{"formula": "PdCu5Zn6", "sg": "Cmmm", "xc": "SG4", "remark": "doubtful: it includes the strain energy of another functional's geometry", "heat of formation [eV per atom]": -0.2}
{"formula": "ZnMoF6", "sg": "R-3", "xc": "hybrid DFT (HSE06)", "remark": "doubtful: it includes the strain energy of another functional's geometry", "heat of formation [eV per atom]": -2.6}
{"formula": "Fe2CoNi", "sg": "R3m", "xc": "r2SCAN+rVV10", "remark": "doubtful: it includes the strain energy of another functional's geometry", "heat of formation [eV per atom]": 0.0}
{"formula": "KRbSe2O8F2", "sg": "P1", "xc": "DFT (PBEsol)", "heat of formation [eV per atom]": -0.9}
{"formula": "Cu2VSeS3", "sg": "Cm", "xc": "r2SCAN+D3(BJ)", "heat of formation [eV per atom]": -0.6}
{"formula": "CaSn2Te3", "sg": "P-3m1", "xc": "DFT (LDA)", "remark": "doubtful: it includes the strain energy of another functional's geometry", "heat of formation [eV per atom]": -0.7}
{"formula": "In2AlGaSe6", "sg": "P1", "xc": "SCAN", "remark": "doubtful: it includes the strain energy of another functional's geometry", "heat of formation [eV per atom]": -0.7}
{"formula": "Bi2Sb4S4Te5", "sg": "Cm", "xc": "PET-MAD-S 1.6+D3(BJ) (machine-learned potential)", "heat of formation [eV per atom]": -0.3}